The band of the rock of GeH3 bonded to Si (mixed with the motion of the slab's own bonds; 4 modes per cell) at the reacting site after the step Ge2H6(g) → GeH3* + GeH3* (at two top atoms that face each other across a trough (bare Si and bare Si)) on Si(110) with adsorbed H covering the rest of the surface (lateral cell size 1.3 nm²) was studied in rev-vdW-DF2 (remark: not checked against measurements; the product may have lower forms; less sure, as it couples to atoms that were held), where its infrared intensity (per cell, field normal to the surface) equals 1.7 km/mol.